Simulation summary

F-43m AlSb containing 2.7×10²⁰ cm⁻³ of Te_Sb defects (1.56% of Sb sites), periodic impurities in the neutral charge state, lattice vectors from r2SCAN+rVV10 before doping by r2SCAN (remark: not checked against measurements) → mean linear lattice strain if the cell were freed -0.007 %, linear lattice strain per dopant density -0.24 Å³, calculated change in the band gap from the dopants' lattice strain alone 0.000 eV
2H-WSe2 (P63/mmc) with S on 6.25% of the Se sites (2.0×10²¹ cm⁻³), bulk layered crystal, periodic array of neutral dopants, at the undoped r2SCAN+rVV10 lattice by r²SCAN+rVV10 (remark: not checked against measurements) → mean linear lattice strain if the cell were freed -0.241 %, lattice strain along c if the cell were freed -0.191 %, lattice strain perpendicular to c if the cell were freed -0.266 %, linear lattice strain per dopant density -1.19 Å³, calculated change in the band gap from the dopants' lattice strain alone -0.007 eV
F-43m CdTe containing 9.0×10²⁰ cm⁻³ of Sb_Te defects (6.25% of Te sites), periodic impurities in the neutral charge state, lattice vectors from r2SCAN+rVV10 before doping by r2SCAN (remark: not checked against measurements) → mean linear lattice strain if the cell were freed -0.068 %, linear lattice strain per dopant density -0.75 Å³, calculated change in the band gap from the dopants' lattice strain alone 0.007 eV
HfS₂ (P-3m1) with 11.1% of the Hf sites occupied by Re (1.7×10²¹ cm⁻³), periodically doped layered bulk, dopants neutral, r2SCAN+rVV10 cell kept as before doping by r²SCAN+rVV10 (remark: not checked against measurements) → mean linear lattice strain if the cell were freed -0.496 %, lattice strain along c if the cell were freed -0.015 %, lattice strain perpendicular to c if the cell were freed -0.736 %, linear lattice strain per dopant density -2.99 Å³, calculated change in the band gap from the dopants' lattice strain alone -0.051 eV
F-43m SiGe containing 3.7×10²⁰ cm⁻³ of Pb_Ge defects (1.56% of Ge sites), ordered alloy, neutral dopants in a periodic supercell, undoped r2SCAN lattice parameters by r2SCAN (remark: not checked against measurements) → mean linear lattice strain if the cell were freed 0.169 %, linear lattice strain per dopant density 4.60 Å³, calculated change in the band gap from the dopants' lattice strain alone 0.008 eV
F-43m InSb containing 4.5×10²⁰ cm⁻³ of Ca_In defects (3.12% of In sites), periodic impurities in the neutral charge state, lattice vectors from r2SCAN+rVV10 before doping by r2SCAN (remark: not checked against measurements) → mean linear lattice strain if the cell were freed 0.246 %, linear lattice strain per dopant density 5.45 Å³, calculated change in the band gap from the dopants' lattice strain alone -0.045 eV
F-43m GaSb containing 2.7×10²⁰ cm⁻³ of Si_Sb defects (1.56% of Sb sites), periodic impurities in the neutral charge state, lattice vectors from r2SCAN+rVV10 before doping by r2SCAN → mean linear lattice strain if the cell were freed -0.152 %, linear lattice strain per dopant density -5.54 Å³